We ran r²SCAN+rVV10 on ScZrTi in P-6m2 and found that its bulk modulus K is 78 GPa.

We ran r²SCANh on Cs$_{2}$LuGaO$_{4}$ in P1, No. 1 and found that its high-frequency dielectric constant is 2.99, its minimum optical phonon frequency at q = 0 is 20 cm⁻¹ and its maximum zone-center phonon frequency with LO-TO splitting is 831 cm⁻¹.

We ran r²SCAN, with independent particles on Ti$_{2}$C in P4$_{2}$/mnm, No. 136 and found that its film extinction coefficient at 365 nm is 2.20 and its Re(ñ) of the film at 365 nm is 2.76.

We ran Meep, on r²SCAN+rVV10 on PaRu$_{3}$C in Pm$\bar{3}$m, No. 221 and found that its wire-grid PER at 365 nm is 48.8 dB and its WGP transmission T (λ = 365 nm) is 58 %.